Calculated properties

## CaRhBi2 (001) (space group P4/nmm)
DFT (r2SCAN) results
WF: 4.3 eV